Computed values

At the r2SCAN level, the (001) surface of potassium scandium titanium oxide KScTi$_2$O$_6$ (space group C2/c, #15) (5.9 Å thick film) shows a valence band maximum below the vacuum level of 6.08 eV. At the SCAN level, neutral $\mathrm{V_{Pb}}$ in lead cadmium sulfide Pb$_2$CdS$_3$ (space group P$\bar{3}$m1, #164) (supercell size: 24 atoms) (remark: doubtful: the k-points may have missed a band edge, or a crossing of bands) shows a computed ε(lowest unoccupied) − ε(highest occupied) of 0.125 eV.